| Compound | Symmetry | Case | Method | Mean atomic volume [A^3/atom] |
|---|---|---|---|---|
| TaNbO5 | P2/m | +0.5% biaxial strain in the (100) plane | SevenNet-0 (machine-learned potential) | 12.9 |
| KZnLaH6 | P3m1 | - | r²SCAN+D3(BJ)-ATM | 11.0 |